Simulation summary

According to r²SCAN, Sc on W's site at the coherent twin boundary on (112) in cubic W in Im$\bar{3}$m has a net atomic charge of Sc from Bader analysis, site nearest the fault plane of 1.43 e, a d$_{min}$(Sc–X) at the site nearest the fault plane, X = any neighboring atom of 2.794 Å, a Bader charge on Sc in the bulk-like region far from the fault of 1.40 e, a Sc nearest-neighbour distance far from the fault plane of 2.785 Å and a relaxation volume at a bulk-like site far from the fault plane of 2.5 Å3.

At the r²SCAN on r²SCAN+rVV10 geometries level, intact adsorbed AlMe3 on clean NiSi(010) (Pnma setting, b the shortest axis) (at a coverage of 0.89/nm²) (remark: the thin slab distorts; the surface is metastable, as it has a lower form; at best metastable, as a reacted form is lower) shows a Φ (with adsorbate) of 4.34 eV.

At the PBEsol ΔSCF on HSE06 geometries level, an O atom (bonded to 3 Al at 1.76 to 1.84 Å; 2.2 Å from the defect's centre; 3.6 Å into the amorphous Al2O3 from the interface) at an O vacancy (charge 0; 5.1 Å into the amorphous Al2O3 from the interface) in a stack of a-Al$_2$O$_3$/a-InGaZn$_4$O$_7$ stack (remark: atoms' shifts narrowly missed their lab check; one small model of the interface) shows an O 1s core-level shift (CLS) referenced to the same atom in the defect-free cell of 0.21 eV, an initial-state component of the O 1s CLS vs. the same atom in the defect-free cell of 0.55 eV and an O 1s chemical shift due to final-state effects, relative to the same atom in the defect-free system of -0.34 eV.

At the r²SCAN level, the Ti$_\text{Hf}$–H$_\text{i}$ complex in monoclinic HfO$_2$ (lowest formation energy configuration for each q) (remark: not checked against measurements) shows a minimum eigenvalue of the elastic dipole tensor P(q = +1), electron chemical potential at the VBM (positive for a defect that expands the host) of -8.6 eV, a middle principal elastic dipole moment at charge +1, Fermi level at VBM (sign convention: positive expands the crystal) of -2.0 eV and a largest principal value of the elastic dipole tensor in charge state +1 with the Fermi level at the VBM (positive for lattice expansion) of -1.9 eV.